[LAK on r2SCAN geometries] low-density a-InGaZnO4 (ρ = 4.75 g/cm³), O atom (bonded to 2 In and 2 Zn; 2.55 Å from the defect) at an O vacancy holding one H (charge +1; as H on metal; the missing O was bonded to 2 In and 1 Ga; nearest metals Ga at 1.7 Å, In at 2.0 Å, In at 2.4 Å, Ga at 3.3 Å and Zn at 3.8 Å) (remark: such values missed their lab check; a learned potential made the glass): oxygen-17 quadrupolar coupling C_Q = 3.34 MHz
[r2SCAN+rVV10] amorphous SiO2 surface with an OH density of 4.1 nm⁻², reaction O-H* + RuO4 → O-RuO3(OH)* at a full inhibitor layer of pivalic acid (bound by tBuCOOH + OH* → C5H9O2* + H2O; 2.8 per nm²), less one molecule per cell,, in-plane cell area 1.45 nm² (remark: one patch of a glass that a learned potential made; the slab has a lower form): reacting H-O distance at the transition state (shorter of two) = 1.10 Å, max of the two reacting H-O distances at the TS = 1.34 Å, d(Ru–O) of the reacting pair at the TS = 2.26 Å